formula & symmetry & method & magnetic moment per atom [μB per atom] \\
\hline
Sr$_2$TiGeO$_6$ & Fm$\bar{3}$m & r2SCAN & 0.0 \\
Fe$_9$Si$_3$O$_{16}$ & Pm & r²SCAN+U & 0.0 \\